First-principles data

Formula, Space group, Functional, Remark, Magnetic moment per atom [μB/atom], measured
NbVF₆, P1̄, r²SCAN, -, 0.50, -
PdPtF6, R-3, r²SCAN, -, 0.25, "saturation moment per atom = 0.212 μB (LiSbF6 type, 4.2 K, magnetization vs 1/H)"
AcPtIn, P6̄2m, r²SCAN, -, 0.00, -
HfPSe, P4/nmm, r²SCAN, -, 0.00, -
Tm₃Y₂Pd₂Tl, I4̄2m, r²SCAN, 4f moments left out, 0.09, -
ordered Ba₀.₅Sr₀.₅FeO₃, R3̄m, r²SCAN+U, -, 0.50, -
lithium hydroxide (LiOH), R3m, r²SCAN, -, 0.00, -
EuNbF6, R-3m, r²SCAN, -, 1.00, -
CaLu3O2N2, R-3m, GGA-PBE, -, 0.00, -
NaLuTe₂, P3̄m1, r²SCAN, -, 0.00, -
Lu₂PoO₂, I4/mmm, r²SCAN+rVV10, -, 0.00, -
Tl3TaTeS3, R3m, r²SCAN+rVV10, -, 0.00, -